Calculations on La3YO4Br2I2 (I4mm) with rVV10 yield a K0 of 38 GPa.

With PET-MAD-S 1.6 (machine-learned potential), we obtain for As2 Ga3 In2 Sb3 (Imm2) a formation energy per atom of -0.27 eV per atom.

Calculations on Cs2H6GeO6 (R-3) with r2SCAN yield a wavenumber of the lowest-lying optical phonon at the Brillouin zone centre (negative if imaginary) of 59.68 cm⁻¹, an average electronic part of the relative permittivity of 2.564, an orientationally averaged refractive index in the long-wavelength limit of 1.601 and a birefringence Δn (ne − no) of 0.014.

Calculations on Ge1 Pt4 Si3 Ti4 (P4̄3m) with PET-OMAD-S (machine-learned potential) yield a volume of 16.8 Å3/atom.

With HSE06, we obtain for Al1 Au4 Ti1 (Cmmm) a formation energy per atom of -0.42 eV per atom.

With r2SCAN, we obtain for Au1 Ge1 In1 (F4̄3m) a calculated bandgap of 0.00 eV.

Calculations on Ag2 Si1 Te4 Zn1 (I4̄) with PBEsol yield a formation energy per atom of -0.13 eV per atom.

Calculations on As1 Bi1 Se2 Te1 (P2₁/m) (pressurized to 3 GPa) with r2SCAN+D3(BJ) yield a volume of 26.1 Å3/atom.

Calculations on Cd2 Na2 S1 Se2 (C2/m) with PBEsol (remark: doubtful) yield a total (electronic + ionic) dielectric constant of 11.2.

Calculations on Ga1 H4 Rb1 (F4̄3m) with HSE06 yield a calculated minimum direct band gap of 6.102 eV.

With r2SCANh, we obtain for O6 Os2 Sr1 (P3̄1m) (+1.5% (0001) biaxial strain, out-of-plane dimension fixed) an elastic strain energy of 7.150 meV/atom and a ⟨σ∥⟩ (tension positive) of 5.458 GPa.

Calculations on beryllium oxide (F4̄3m) (+2% (110) biaxial strain, out-of-plane dimension fixed) with r2SCAN yield an average nearest-neighbour interatomic distance of 1.659 Å, a shortest O–neighbor distance in the first coordination shell of 1.659 Å and a longest O–neighbour distance in the first coordination sphere of 1.678 Å.

With PET-MAD-S 1.6 (machine-learned potential), we obtain for Mg1 Pb4 S2 Se3 (Immm) a maximum phonon frequency at Γ (simulation cell) of 215.7 cm⁻¹.

With PBEsol, we obtain for Hf1 La2 Mg1 O6 (R3̄) (remark: doubtful: two programs disagree under PBEsol) a CBM effective mass of 2.19 m_e.

With DD-RSH-CAM, we obtain for Br2 Cl4 Hf1 Rb2 (I4/m) a calculated minimum direct band gap of 6.820 eV.

With r2SCAN, we obtain for CdGeO3 (R-3c) a CBM effective mass of 0.21 m_e.

With PBEsol, we obtain for B3 N2 P1 (I4̄m2) a G_Hill of 253.1 GPa, an isotropic Young's modulus in the Voigt–Reuss–Hill (VRH) scheme of 581.1 GPa, a C11 of 614.0 GPa, a C12 of 51.84 GPa and a C13 of 144.3 GPa.

Calculations on NaTbO2 (I41/amd) (-1% biaxial strain in the (001) plane) with r2SCAN (remark: without LO-TO splitting) yield an ω_max(Γ) of 406 cm⁻¹.

With r2SCAN, we obtain for Ni1 Y2 Zn1 (Fm3̄m) a formation energy per atom of -0.35 eV per atom.

Calculations on F1 H2 K2 Na1 (Cm) with G0W0+BSE yield a binding energy E_bind of the lowest momentum-direct exciton of 1.249 eV, an excitation energy of the lowest-lying bright excitonic state of 5.145 eV and a refractive index n at 589 nm with electron-hole interaction of 1.624.

Calculations on Be3ZnS3Se (P3m1) with SevenNet-0+D3(BJ) (machine-learned potential) yield a volume of 16.0 Å3/atom.

Calculations on Ag4 Sc3 Y1 (Im3̄m) with PBEsol yield a formation energy per atom of -0.29 eV per atom.

Calculations on Cd1 Hg4 Se1 Te4 (R3m) (+2.4% [112̄0]/[0001] shear strain) with r2SCAN (remark: without LO-TO splitting) yield an ω_max(Γ) of 159 cm⁻¹.

With HSE06+D3(BJ), we obtain for ZrMoS4 (R3m) a calculated bandgap of 0.00 eV.

Calculations on Mg2LaZn2 (I4/mmm) (-3% biaxial strain in the (110) plane) with SevenNet-l3i5 (machine-learned potential) yield a wavenumber of the lowest-lying optical phonon at the Brillouin zone centre (negative if imaginary) of 55.37 cm⁻¹.

With LDA, we obtain for Ag1 Br1 K2 O1 (P4/mmm) (same cell size and shape as K₂NaOBr) a calculated minimum direct band gap of 1.245 eV.

With HSE06+D3, we obtain for Li2TeI6 (P-31m) a volume of 36.2 Å3/atom.

Calculations on Co1 Cu2 Pt1 (C2/m) with PBEsol yield a calculated bandgap of 0.00 eV.

With r2SCAN, we obtain for Fe1 Ni2 Ru1 Y4 (I4/mmm) a crystal density of 6.853 g/cc, an average nearest-neighbour interatomic distance of 2.906 Å, a lattice constant a of 4.789 Å, a unit cell dimension c of 13.31 Å, a mean Ru–neighbor distance (8 nearest neighbors) of 2.905 Å and a mean Fe–neighbor distance (8 nearest neighbors) of 2.905 Å.

With BEEF-vdW, we obtain for Ag1 Cu1 Hg1 I4 (I4̄) a formation energy per atom of -0.42 eV per atom.

Calculations on V2Ga (I4/mmm) (on the lattice of V2Al) with PBEsol yield an intrinsic resistivity at 300 K of 27.4 micro-ohm cm.

Calculations on Ge1 Nb1 Pt1 (P2₁/m) with HSE06 yield a volume of 16.0 Å3/atom.